Computed values

We ran DFT-PBE on tetragonal NiHfTaO$_6$ (space group P4$_2$nm, #102) and found that its energy of formation is -2.37 eV/atom.
When rhombohedral W$_4$Ga (space group R$\bar{3}$m, #166) is calculated with DFT-r2SCAN, the energy of formation is 0.11 eV/atom.
We ran DFT-r2SCAN on monoclinic NaHF(BF$_4$) (space group Cc, #9) and found that its energy of formation is -2.77 eV/atom.
We ran r2SCAN+U on monoclinic CrMoF$_7$ (space group C2/c, #15) and found that its energy of formation is -2.81 eV/atom.
When orthorhombic cesium bromide (space group Cmcm, #63) is calculated with DFT-PBE, the energy of formation is -1.77 eV/atom. When CsBr (Pm-3m) is measured, the formation enthalpy is -406 kJ/mol (298 K).
When monoclinic RbCrRe$_2$As$_3$ (space group P2$_1$/m, #11) is calculated with r2SCAN+rVV10, the energy of formation is -0.24 eV/atom.
We ran r2SCAN+rVV10 on AgHgSBr (space group P31) and found that its energy of formation is -0.30 eV/atom.
We ran DFT-PBE on monoclinic barium diselenide (space group C2/c, #15) and found that its energy of formation is -1.42 eV/atom.
We ran DFT-r2SCAN on NaTiO(PO4) (space group Cc) and found that its energy of formation is -2.81 eV/atom.
When chalcopyrite lithium gallium telluride is calculated with HSEsol, the energy of formation is -0.73 eV/atom.
We ran DFT-HSE06 on KSrBiF6 (space group P3) and found that its energy of formation is -3.11 eV/atom.
We ran DFT-HSE06 on triclinic manganese tetrafluoride (space group P$\bar{1}$, #2) and found that its energy of formation is -2.27 eV/atom. As measured, MnF4 (phase not stated) has a formation enthalpy of -1108 kJ/mol (298 K).
When triclinic Li$_5$V$_3$O$_8$ (space group P1, #1) is calculated with r2SCAN+U, the energy of formation is -2.46 eV/atom.
We ran DFT-PBE on TlOF (space group Fddd) and found that its energy of formation is -1.15 eV/atom.
We ran r2SCAN+rVV10 on BiCmCl6 (space group P-3) and found that its energy of formation is -1.92 eV/atom.
We ran DFT-r2SCAN on cubic Ba$_2$AcBiO$_6$ (space group Fm$\bar{3}$m, #225) and found that its energy of formation is -2.50 eV/atom.
We ran DFT-r2SCAN on monoclinic CsKRuO$_4$ (space group C2, #5) and found that its energy of formation is -1.48 eV/atom.
When NaYS2 (space group R-3m) is calculated with r2SCAN+rVV10, the energy of formation is -2.16 eV/atom.
When half-Heusler TmPtBi is calculated with DFT-r2SCAN, the energy of formation is -1.17 eV/atom.
We ran DFT-PBE on tetragonal Ti$_2$Rh (space group I4/mcm, #140) and found that its energy of formation is -0.44 eV/atom.
When Cr3N2 (space group I4/mmm) is calculated with DFT-PBE, the energy of formation is -0.34 eV/atom.
We ran DFT-r2SCAN on tetragonal Sr$_2$InTaO$_6$ (space group I4/m, #87) and found that its energy of formation is -2.97 eV/atom.
When tetragonal GdZrAs (space group I4/mmm, #139) is calculated with DFT-r2SCAN, the energy of formation is -1.13 eV/atom.
We ran DFT-r2SCAN on orthorhombic osmium disilicide (space group Cmce, #64) and found that its energy of formation is -0.48 eV/atom. When it is measured, the formation enthalpy is -24.6 kcal/mol (298 K).
We ran DFT-r2SCAN on monoclinic calcium carbonate (space group P2$_1$, #4) and found that its energy of formation is -2.42 eV/atom. As measured, CaCO3 (trigonal, R-3c) has a formation enthalpy of -1207 kJ/mol, or -2.502 eV/atom.
When tetragonal KF$_2$ (space group P4/mmm, #123) is calculated with DFT-PBE, the energy of formation is -1.85 eV/atom.
We ran DFT-PBE on monoclinic Sr$_3$H$_2$Br$_4$ (space group P2$_1$/m, #11) (spin-restricted) and found that its energy of formation is -1.63 eV/atom.
We ran DFT-PBE on rhombohedral Fe$_4$Co$_3$Al (space group R$\bar{3}$m, #166) and found that its energy of formation is -0.17 eV/atom.
When monoclinic LiCrSi$_2$O$_6$ (space group C2/c, #15) is calculated with r2SCAN+U, the energy of formation is -2.85 eV/atom.
We ran r2SCAN+U on tetragonal Cs$_2$V$_4$O$_9$ (space group I$\bar{4}$2d, #122) and found that its energy of formation is -2.48 eV/atom.
When monoclinic Zr$_2$CrAg$_3$ (space group Cm, #8) is calculated with DFT-PBE, the energy of formation is 0.20 eV/atom.
When sulvanite-type Cu$_3$NbTe$_4$ is calculated with r2SCANh, the energy of formation is -0.41 eV/atom.